| formula | space group | case | theory | result |
|---|---|---|---|---|
| Co3CuO | Pm-3m | - | DFT (PBEsol) | net spin moment 0.77 μB per atom |
| ZrMo2Se8 | P-3m1 | - | optB88-vdW | volume 29.2 A^3/atom |
| Nb2MoNi | Fm-3m | - | BEEF-vdW | B0 194 GPa |
| Pb3MoO6 | C2/m | - | HSE06 hybrid DFT | calculated smallest direct gap 1.990 eV; direction-averaged hole mass mh (harmonic mean) 0.577 m_0 |
| ordered Nb0.75Ta0.25Mo | P4/mmm | - | r2SCAN meta-GGA | B0 228 GPa |
| V3B2 | P4/mbm | +1.6% biaxial strain in the (001) plane | DFT (PBEsol) | density of states N(E) averaged over approximately EF ± 0.2 eV 0.400 states/eV per atom; strain energy 8.252 meV atom⁻¹; mean in-plane normal stress in the tension-positive convention 8.550 GPa |
| Nb2C | P-3m1 | ε_biax = +0.75% in the (10-10) plane | AM05 | volume 14.0 A^3/atom |
| CaCdC2O6 | R-3 | - | DD-r2SCANH | calculated energy band gap 7.68 eV |